TeZn, interstitial B atom | DD-RSH-CAM (remark: this charge state isn't settled) | distance from the B atom to its nearest neighbour, Te (charge +3) 2.17 Å | distance from the B atom to its nearest neighbour, Zn (charge +1) 1.96 Å | distance from the B atom to its nearest neighbour, Zn (charge 0) 2.09 Å | distance from the B atom to its nearest neighbour, Zn (charge -1) 2.03 Å | distance from the B atom to its nearest neighbour, Zn (charge -3) 2.02 Å
rhombohedral Sb2Te3 (R-3m), B-for-Te substitution, 6c Wyckoff site, 3 Sb neighbors, mean distance 3.00 Å | r2SCAN+rVV10 (remark: this charge state isn't settled) | distance from the B atom to its nearest neighbour, Te (charge +1) 2.27 Å | displacement of the B atom from the lattice site (charge +1) 2.05 Å | distance from the B atom to its nearest neighbour, Sb (charge -2) 2.26 Å | displacement of the B atom from the lattice site (charge -2) 0.64 Å | distance from the B atom to its nearest neighbour, Sb (charge -3) 2.21 Å | displacement of the B atom from the lattice site (charge -3) 0.59 Å
α-GeTe, B-for-Ge substitution | DD-RSH-CAM | distance from the B atom to its nearest neighbour, Te (charge +1) 2.20 Å | displacement of the B atom from the lattice site (charge +1) 1.11 Å | distance from the B atom to its nearest neighbour, Te (charge 0) 2.26 Å | displacement of the B atom from the lattice site (charge 0) 0.86 Å | distance from the B atom to its nearest neighbour, Te (charge -1) 2.41 Å | displacement of the B atom from the lattice site (charge -1) 0.46 Å